DFT results

When Ni5AlSi [P4/mmm] is calculated with r2SCAN, the partial DOS of Ni 3d states at EF per eV and Ni atom is 0.75, the partial DOS of Al 3p states at EF per eV and Al atom is 0.12 and the partial DOS of Si 3p states at EF per eV and Si atom is 0.27. We ran HSE06 on C22H22CoN4O6 [P-1] and found that its calculated Eg is 3.21 eV.